1. InNa3O2 in Pmmm: r2SCAN electronic density of states near the Fermi level (within about 0.2 eV) 0.207 states/eV per atom